compound & space group & functional & incompressibility [GPa] & lab value \\
\hline
Y$_2$ZrO$_5$ & C2/c, no. 15 & MACE-MPA-0+D3(BJ) (machine-learned potential) & 142 & - \\
AuGaTe$_2$ & R3m, no. 160 & PBE & 44 & - \\
Ru & Fm$\bar{3}$m, no. 225 & CHGNet 0.3.0 (machine-learned potential) & 284 & Ru (hcp, P63/mmc): bulk modulus = 327 GPa \\
Ag$_4$CuAuIn$_2$ & Pmm2, no. 25 & PBE & 89 & - \\
ReMoN2O2 & Pc & CHGNet 0.3.0 (machine-learned potential) & 205 & - \\
SnSi$_5$ & P31m, no. 157 & GFN1-xTB (tight binding) & 80 & - \\
Sc$_7$AlN$_8$ & Fmm2, no. 42 & MACE-MPA-0+D3(BJ) (machine-learned potential) & 171 & - \\
Ga$_2$AlSbAs$_2$ & I$\bar{4}$m2, no. 119 & PET-OMAD-S (machine-learned potential) & 58 & - \\
Li$_2$ZrWO$_6$ & P4/m, no. 83 & r²SCAN+rVV10 & 151 & - \\
BiSb7 & R3m & PBE & 34 & - \\
AlC$_2$N & P222$_1$, no. 17 & SevenNet-0 (machine-learned potential) & 277 & - \\
VZn3 & Pm-3m & SevenNet-0 (machine-learned potential) & 119 & - \\